DFT results

Calculations on PdAuIn [Imma, orthorhombic] with HSE06 yield a density of states within about 0.2 eV of the Fermi level of 0.193 states/eV per atom, a shear modulus (Hill average) of 38.12 GPa, a Young's modulus (Hill average) of 101.4 GPa, a Poisson's ratio (Hill average) of 0.330, a longitudinal speed of sound in a polycrystal of 3.681 km/s and a transverse speed of sound in a polycrystal of 1.855 km/s.

Calculations on Mg₄IrAuIn₂ [P-6m2, hexagonal] with r²SCAN+rVV10 yield a density of states within about 0.2 eV of the Fermi level of 0.341 states/eV per atom.

Calculations on BaHgAsH [P4/nmm, tetragonal] (-1.5% biaxial strain in (001), no Poisson relaxation) with MGGAC yield a density of states within about 0.2 eV of the Fermi level of 0.043 states/eV per atom.

Calculations on Pb₃Si₂C₃ [Fmm2, orthorhombic] with WC yield a density of states within about 0.2 eV of the Fermi level of 0.588 states/eV per atom.

With rVV10, we obtain for H-phase Ti₂AlN (+2% [1-100] uniaxial strain, lateral dimensions fixed) a density of states within about 0.2 eV of the Fermi level of 0.490 states/eV per atom.

With r²SCAN, we obtain for LaZnSbN [R3m, rhombohedral] (in the LaZnAsN lattice) a density of states within about 0.2 eV of the Fermi level of 0.578 states/eV per atom, a mean Fermi velocity of 3.653 10⁵ m/s, a Drude plasma energy (mean over directions) of 3.735 eV, a Drude plasma energy (in the basal plane) of 4.318 eV, a Drude plasma energy (along c) of 2.134 eV and a resistivity times mean free path, ρλ (mean over directions) of 18.55 10⁻¹⁶ Ω m².

With LDA, we obtain for BaMgZn [P4/nmm, tetragonal] (in the BaMgAu lattice) (remark: doubtful: the average over energy may be far from the value at the Fermi level itself, and can even change the other way) a density of states within about 0.2 eV of the Fermi level of 0.718 states/eV per atom.

With HSE06, we obtain for TiPd₇ [Fm-3m, cubic] a density of states within about 0.2 eV of the Fermi level of 0.606 states/eV per atom, a shear modulus (Hill average) of 65.73 GPa, a Young's modulus (Hill average) of 176.2 GPa, an elastic constant C11 of 229.2 GPa, an elastic constant C12 of 162.1 GPa and an elastic constant C44 of 102.8 GPa.

With rMS-RPBEl, we obtain for Nb₂CN [Pmma, orthorhombic] a density of states within about 0.2 eV of the Fermi level of 0.458 states/eV per atom.

With rev-vdW-DF2, we obtain for ordered Hf₀.₅Zr₀.₅Se₁.₅Te₀.₅ [P3m1, trigonal] a density of states within about 0.2 eV of the Fermi level of 0.205 states/eV per atom.

Calculations on Ni₃Sn₄ [C2/m, monoclinic] with HSE06 yield a density of states within about 0.2 eV of the Fermi level of 0.293 states/eV per atom.

With GGA-PBEsol, we obtain for LaPtIn3 [I4mm] (-2% biaxial strain in the (001) plane) a density of states within about 0.2 eV of the Fermi level of 0.450 states/eV per atom.

With HISS, we obtain for Pd5PtAg2 [P2/m] a density of states within about 0.2 eV of the Fermi level of 0.680 states/eV per atom.

Calculations on Mg₂ScPd₂ [C2/m, monoclinic] with WC yield a density of states within about 0.2 eV of the Fermi level of 0.505 states/eV per atom.

With HSE06, we obtain for Ge₆SiC [P3m1, trigonal] a density of states within about 0.2 eV of the Fermi level of 0.061 states/eV per atom.

With HSE06, we obtain for W₂IrRu [P4/mmm, tetragonal] a density of states within about 0.2 eV of the Fermi level of 0.495 states/eV per atom and a mean Fermi velocity of 8.126 10⁵ m/s.

With r²SCAN+D3(BJ), we obtain for Ta₃Nb₄ [I4/mmm, tetragonal] (ε_biax = -1.5% in the (110) plane) a density of states within about 0.2 eV of the Fermi level of 1.383 states/eV per atom, an energy relative to the unstrained cell of 6.316 meV/atom and a mean in-plane stress, positive in tension of -3.696 GPa.

Calculations on TiSTe [P6₃mc, hexagonal] with r²SCAN+rVV10 yield a density of states within about 0.2 eV of the Fermi level of 0.422 states/eV per atom, a shear modulus (Hill average) of 20.46 GPa, a Young's modulus (Hill average) of 50.83 GPa, an elastic constant C11 of 100.4 GPa, an elastic constant C12 of 26.30 GPa and an elastic constant C13 of 9.91 GPa.

With r²SCAN, we obtain for WRu3Ge4 [R3] a density of states within about 0.2 eV of the Fermi level of 0.646 states/eV per atom.

Calculations on Hf2Pt2ZnHg [C2/m] (-0.8% biaxial strain in the (001) plane) with GGA-PBEsol yield a density of states within about 0.2 eV of the Fermi level of 0.376 states/eV per atom, an energy relative to the unstrained cell of 2.000 meV/atom and a mean in-plane stress, positive in tension of -2.276 GPa.

With r²SCAN, we obtain for Rh₂PdSi₂ [P4/mbm, tetragonal] a density of states within about 0.2 eV of the Fermi level of 0.373 states/eV per atom.

Calculations on MoCuAl₂ [P4/mmm, tetragonal] with SCAN yield a density of states within about 0.2 eV of the Fermi level of 0.371 states/eV per atom, a mean Fermi velocity of 4.914 10⁵ m/s, a spin polarisation near the Fermi level of 39.76 % and a largest spin moment on one atom of 0.497 μB.

Calculations on SrMgAg5 [I-4m2] (+0.75% uniaxial strain along [001]) with optB88-vdW yield a density of states within about 0.2 eV of the Fermi level of 0.381 states/eV per atom.

With HSE06, we obtain for Ti₃TaIr₂ [Cmmm, orthorhombic] a density of states within about 0.2 eV of the Fermi level of 0.365 states/eV per atom.

With GGA-PBEsol, we obtain for K₃ZnF₆ [P-1, triclinic] (remark: doubtful: a missing or small moment may come from starting with too little spin, or none) a density of states within about 0.2 eV of the Fermi level of 1.010 states/eV per atom.

Calculations on Ti₂NbAl₃ [Cmmm, orthorhombic] with optB86b-vdW (remark: doubtful: the average over energy may be far from the value at the Fermi level itself, and can even change the other way) yield a density of states within about 0.2 eV of the Fermi level of 0.699 states/eV per atom.

Calculations on WAg₂Cu [Pmmm, orthorhombic] with r²SCAN yield a density of states within about 0.2 eV of the Fermi level of 0.526 states/eV per atom, a mean Fermi velocity of 4.538 10⁵ m/s, a Drude plasma energy (mean over directions) of 5.076 eV and a resistivity times mean free path, ρλ (mean over directions) of 12.27 10⁻¹⁶ Ω m².

With LAK, we obtain for MoPt2Au2 [P-3m1] a density of states within about 0.2 eV of the Fermi level of 0.755 states/eV per atom.

With optB86b-vdW, we obtain for Nb2Pd [I4/mcm] (-2.4% biaxial strain in the (001) plane, other dimensions held) a density of states within about 0.2 eV of the Fermi level of 1.101 states/eV per atom, an energy relative to the unstrained cell of 31.41 meV/atom and a mean in-plane stress, positive in tension of -12.35 GPa.

With OFR2, we obtain for PbSnZn₂Te₄ [C2/m, monoclinic] a density of states within about 0.2 eV of the Fermi level of 0.240 states/eV per atom.

Calculations on Ni3Sn [P63/mmc] with HSE06 yield a density of states within about 0.2 eV of the Fermi level of 0.325 states/eV per atom.

With PBEsol+D3, we obtain for Ag2CdPbS2Se2 [Fmm2] a density of states within about 0.2 eV of the Fermi level of 0.169 states/eV per atom.